DFT results

When the Y-Rh-Zn compound Y2RhZn [P21/m, monoclinic] is calculated with r2SCAN meta-GGA, the mean Bader charge on yttrium atoms is 1.55 e, the mean Bader charge on rhodium atoms is -2.08 e and the mean Bader charge on zinc atoms is -1.02 e.

We ran r2SCAN meta-GGA on La4Pd2Cu5 [P2/m] and found that its unscreened Drude plasma frequency ħω_p is 3.30 eV, its minimum Drude plasma frequency over polarization directions is 3.00 eV, its lowest plasmon energy is 11.05 eV, its quasi-static Q_LSPR (−ε_1/ε_2) at 633 nm is 0.34, its solar absorptance of an opaque sample is 41 % and its luminous transmittance T_lum for a 10 nm thin film is 34 %.

We ran r2SCAN+U on NiPrO3 perovskite [Pnma, orthorhombic] and found that its unscreened Drude plasma frequency ħω_p is 2.81 eV, its minimum Drude plasma frequency over polarization directions is 2.71 eV, its solar absorptance of an opaque sample is 71 %, its luminous transmittance T_lum for a 10 nm thin film is 75 %, its bandwidth of hyperbolic dispersion is 0.00 eV and its mean imaginary part of the interband dielectric function from 800 to 2500 nm is 6.3.

We ran r2SCAN+U on Cs2PuI2Br4 [C2/m] and found that its electric field gradient (EFG) V_zz at cesium nuclei is 0.97 ×10²¹ V/m², its asymmetry parameter of the electric field gradient at Cs is 0.40, its Cs quadrupolar coupling magnitude is 0.080 MHz, its highest pure quadrupole resonance frequency of cesium is 0.017 MHz, its electric field gradient (EFG) V_zz at iodine nuclei is 18.1 ×10²¹ V/m² and its asymmetry parameter of the electric field gradient at I is 0.09.